DFT results

r2SCAN+rVV10 run on InGaZnO4 glass, reaction Zn-O + CH3OH → Zn-OCH3 + H-O of one molecule with one Zn-O bond, final state, representative 2.01 Å Zn–O bond, attacked Zn with 4 O neighbours, leaving O with 2 Zn + 2 In neighbours at 107°, 118°, 127° to the bond (remark: a learned potential made the glass; other bonds change too; the molecule falls apart with no barrier) finished: Bader charge of the attacked Zn = 1.32 e, Bader charge of the leaving O = -1.30 e, Bader charge of the molecule's O = -1.20 e, Bader charge of the transferred H = 0.60 e